Simulation summary

At the r2SCAN level, orthorhombic Pt₃PdAs [Cmcm, #63] shows a reflectance at 450 nm of 52 %, a reflectance at 550 nm of 56 %, a reflectance at 633 nm of 58 % and a reflectance at 650 nm of 59 %.
At the r2SCAN level, MgAu6Zn5 [Cmmm] shows a reflectance at 450 nm of 77 %, a reflectance at 550 nm of 70 %, a reflectance at 633 nm of 69 % and a reflectance at 650 nm of 71 %.
At the r2SCAN level, La4PdIn3 [P4/mmm] shows a reflectance at 450 nm of 53 %, a reflectance at 550 nm of 60 %, a reflectance at 633 nm of 58 % and a reflectance at 650 nm of 57 %.
At the r2SCAN level, TiNiSi-type SnPtLa [Pnma, #62] shows a reflectance at 450 nm of 44 %, a reflectance at 550 nm of 45 %, a reflectance at 633 nm of 41 % and a reflectance at 650 nm of 42 %.
At the r2SCAN level, trigonal In₂Rh₃Mn [P3̄m1, #164] shows a reflectance at 450 nm of 46 %, a reflectance at 550 nm of 50 %, a reflectance at 633 nm of 52 % and a reflectance at 650 nm of 52 %.
At the r2SCAN level, hexagonal SnAlBa [P6̄m2, #187] shows a reflectance at 450 nm of 36 %, a reflectance at 550 nm of 44 %, a reflectance at 633 nm of 44 % and a reflectance at 650 nm of 44 %.
At the r2SCAN level, rhombohedral AgZrB [R3m, #160] shows a reflectance at 450 nm of 50 %, a reflectance at 550 nm of 55 %, a reflectance at 633 nm of 62 % and a reflectance at 650 nm of 63 %.
According to r2SCAN, HfZrMnCo [F-43m] has a reflectance at 450 nm of 51 %, a reflectance at 550 nm of 51 %, a reflectance at 633 nm of 50 % and a reflectance at 650 nm of 50 %.